formation of SnCl3 and GeH3Cl from SnCl4 and GeH3 via gas-phase abstraction
functional: transition-state theory with Eckart tunneling on ωB97M-V//ωB97X-D3(BJ)
log₁₀ of the rate coefficient in cm³ molecule⁻¹ s⁻¹ at 100 °C in the high-pressure limit: -14.7
log₁₀ of the rate coefficient in cm³ molecule⁻¹ s⁻¹ at 200 °C in the high-pressure limit: -14.1
log₁₀ of the rate coefficient in cm³ molecule⁻¹ s⁻¹ at 300 °C in the high-pressure limit: -13.8
log₁₀ of the rate coefficient in cm³ molecule⁻¹ s⁻¹ at 400 °C in the high-pressure limit: -13.5